DFT results

formula	space group	system	method	remark	result	measured
orthorhombic tridymite (SiO2)	C2221	(110) surface, 8.7 Å film	DFT-PBEsol	-	surface energy 1.1 J/m²	SiO2 (phase not stated): mean surface energy 0.2577 J/m² (powder, filler surface in air, sum of dispersion and polar components, gravimetric wetting measurement)
marcasite-type copper diselenide	-	(110) slab, 7.9-Å-thick slab	DFT-PBE	-	mean distance to the nearest neighbour 2.399 Å; distance between the film's outermost nuclei 6.874 Å; shortest distance between two atoms 2.372 Å	-
InAlAsBi	R3m	(11-20) surface, 11.2 Å film	DFT-PBE	-	surface energy 0.4 J/m²	-
Ga$_4$Al$_2$P$_5$N	No. 5	Ge dopant on a Ga site (Ge$_{Ga}$) (next to 1 N and 3 P), 25% Ge-doped	DFT (r2SCAN)	doubtful: the cells may differ in a second way, such as a distortion that only some of them made, so their differences needn't come from the stated change	mean distance from the doped site to its 4 nearest neighbours 2.407 Å	-
FeSb$_2$ (iron diantimonide)	No. 58	(001) slab, 4.7-Å-thick slab	DFT-PBEsol	-	work function 4.2 eV	-
IrPtAu$_2$	No. 187	(11-20) slab, 5.5-Å-thick slab	DFT-PBE	doubtful: it includes the strain energy of another functional's geometry	surface energy 1.4 J/m²	-
RbHg$_2$	No. 74	-	DFT-PBEsol	-	energy of formation -0.3 eV per atom	-
ordered ZnS$_{0.5}$Se$_{0.5}$	No. 156	neutral Zn vacancy defect (v$_{Zn}$) (next to 1 S and 3 Se), cell size N$_{atoms}$ = 36	PBE0	-	calculated widest gap near the Fermi level 2.016 eV; net spin moment of the cell 2 μB; largest spin moment on one atom 0.292 μB	-